Simulation summary

Tl2Cu2SnS4 in Ibam, (110) surface by r2SCAN meta-GGA -> E_surf 0.22 J/m²
BeCdGe₂As₄ in I4̄, #82, Ni interstitial (Niᵢ) by the study of a defect (r2SCAN, against HSE06's band edges) -> defect formation enthalpy at mid-gap EF under the growth conditions most favourable to the defect 1.63 eV, ΔEf of the interstitial (EF at mid-gap, μ of the pure element) 1.16 eV